Calculated properties

1. defect chalcopyrite mercury gallium telluride: r2SCAN+rVV10 modulus of elasticity in shear 19 GPa, tensile modulus 47 GPa